Within r2SCAN+rVV10, an F atom (bonded to Ta) of intact adsorbed TaF5 on α-cristobalite SiO2(101) with 2.4 OSiMe3 and 2.4 OH per nm² (coverage 0.61 per nm²) (remark: one of several forms of this termination) is found to have an internuclear distance of the fluorine-tantalum bond of 1.85 Å and a height relative to the topmost heavy atom of the surface before adsorption of 0.3 Å.